Computed values

[r²SCAN] RuTi6As (Pm-3) (remark: the magnetic order is undecided): magnetization M = 0.10 μB per atom
[r²SCAN] Cu2IrO3 (C2/m): spectral bandwidth of optical hyperbolicity = 0.00 eV, CIELAB chroma = 9, lightness L* = 55, colour coordinate a* = 3, yellowness (b*) = -8, plasma energy (minimum over polarisation directions) = 1.09 eV